With rev-vdW-DF2, we obtain for HCOOH on PF3/Rh(111) at a precoverage of 3.0 PF3/nm² (surface cell area 1.01 nm²) a shortest bond from adsorbate O to surface Rh of 2.15 Å, a longest O-C bond length within the adsorbate of 1.31 Å, a C-H bond length within the adsorbate of 1.10 Å and a O-H bond length within the adsorbate of 1.02 Å.